1. YNiCu$_2$Ga$_4$ [R-3m, rhombohedral]: DFT (r2SCAN) Fermi-level DOS projected onto Y 4d orbitals (per eV per Y atom) 0.66, Fermi-level DOS projected onto Ni 3d orbitals (per eV per Ni atom) 0.49, Fermi-level DOS projected onto Cu 3d orbitals (per eV per Cu atom) 0.10, Fermi-level DOS projected onto Ga 4s orbitals (per eV per Ga atom) 0.034, Fermi-level DOS projected onto Ga 4p orbitals (per eV per Ga atom) 0.32
2. Ba$_2$RhIn [Amm2, orthorhombic]: DFT (r2SCAN) (remark: elastically unstable) mass per unit volume 5.63 g/cm^3
3. Y2(SeO4)3 [R-3c]: r2SCAN shifted to the HSE06 gap long-wavelength refractive index 1.57, ε$_∞$ 2.45, RI at 589 nm 1.58, zero-frequency electronic birefringence Δn(0) 0.000, birefringence at 589 nm 0.000, Abbe number 53
4. VClF [C2/m, monoclinic]: r2SCAN+U+rVV10 energy above hull (E$_{hull}$) 69 meV per atom, mass per unit volume 3.45 g/cm^3
5. Ta$_6$GaSb [Pm-3, cubic]: DFT (r2SCAN) Sb 5s PDOS per atom integrated over occupied states 1.4, band center ε_5s − E$_F$ of occupied Sb states -11.03 eV, Sb 5p PDOS per atom integrated over occupied states 3.4, band center ε_5p − E$_F$ of occupied Sb states -4.64 eV
6. K2SrPbF8 [P2/m]: hybrid DFT (HSE06) theoretical E$_g$ (direct) 3.77 eV, theoretical SOC-corrected band gap 3.80 eV, theoretical spin-orbit-corrected direct band-gap energy 3.80 eV
7. Cu$_2$NiAl [P4/mmm, tetragonal]: DFT (r2SCAN) volume-normalized absorption cross section of a small nanosphere in water (400–700 nm) 20 μm²/μm³, volume-normalized absorption cross section of a small nanosphere in water (700–1350 nm) 5.6 μm²/μm³
8. BaY$_3$Ru [Pmma, orthorhombic]: DFT (r2SCAN) Ba local moment 0.10 μ_B, Ru local moment -0.03 μ_B
9. RbLiZnCl$_4$ [P2$_1$/m, monoclinic]: r2SCAN+rVV10 energy above hull (E$_{hull}$) 26 meV per atom, E$_{coh}$ per atom 3.23 eV atom⁻¹, mass per unit volume 2.89 g/cm^3
10. C$_{11}$H$_7$Co$_2$N$_3$O$_7$ [P-1, triclinic]: r2SCAN+rVV10 average volume per atom 9.8 Å³/atom
11. LiTl$_3$Co$_2$Cl$_8$ [P-3m1, trigonal]: r2SCAN+U+rVV10 energy above hull (E$_{hull}$) 47 meV per atom, mass per unit volume 4.62 g/cm^3, energy of formation including the spin-orbit interaction -1.170 eV atom⁻¹
12. SrTiIr [P4/nmm, tetragonal]: DFT (r2SCAN) interband ε$_2$ averaged over 800–2500 nm 18